Computed values

The point defect Y_Zn in rhombohedral ZnYPO (space group R-3m, rhombohedral) (at the chemical potential limit most favorable to the defect) was studied in r²SCAN with HSE06 band edges, where its formation energy (charge +1, Fermi level at VBM) equals 1.76 eV, its formation energy (charge -1, Fermi level at VBM) equals 5.02 eV, its formation energy (charge -2, Fermi level at VBM) equals 7.03 eV and its formation energy (charge -3, Fermi level at VBM) equals 9.10 eV.

The point defect B_Ge in hexagonal Ca3Ge4 (space group P63/m, hexagonal) (Wyckoff position 2d (2/3, 1/3, 0.25), most favorable growth conditions for the defect) was studied in r²SCAN with HSE06 band edges, where its defect formation enthalpy with the Fermi energy at midgap equals 1.35 eV.

Within r²SCAN+rVV10, the (001) surface of Tl4Ta2S11 (space group P-1) (ending in Tl over S, from the bulk band edges) is found to have a VBM depth below vacuum of 5.21 eV.

the monoclinic Cu2Ba2O3 (001) surface (space group C2/m, monoclinic) (terminated by O over Ba, from the bulk band edges) was studied in HSE06 (remark: The ionisation energy lies outside the usual range, so it may be wrong), where its VBM depth below vacuum equals 1.93 eV.